Calculated properties

According to r2SCAN, Na4Au2BiAs (Amm2) has a hole mass (along a) of 0.10 m_e, a hole mass (along c) of 1.2 m_e and a hole mass (along b) of 7.7 m_e.
At the r2SCAN+U level, rhombohedral Zn$_2$FeCr$_3$O$_8$ (R$\bar{3}$m, #166) shows a hole mass (in the ab plane) of 4.4 m_e and a hole mass (along c) of 3.6 m_e.